Simulation summary

| crystal | symmetry | theory | formation energy per atom [eV atom⁻¹] |
|---|---|---|---|
| Sc$_4$As$_3$Te | Cmmm | HSE06 | -1.56 |
| BAl4Sb5 | I-4 | PBEsol | 0.03 |